Calculated properties

Q: What does HSE06 give for the O_{N}–O_{N} pair in h-BN (at the measured lattice, charge -1, spin 1/2, about C1 symmetry, nucleus: B with 1 O at 1.41 Å, 1 N at 1.58 Å and 1 B at 1.63 Å, with the most spin) (remark: in a test radical the isotropic part was over 25% off the all-electron value)?
A: The principal ¹¹B hyperfine coupling constant of smallest magnitude is -1.76 MHz, the middle ¹¹B hyperfine tensor eigenvalue (ordered by magnitude) is -3.03 MHz, the largest-magnitude principal value of A(¹¹B) is 60.8 MHz and the core contribution to A_iso(¹¹B) is -27.3 MHz.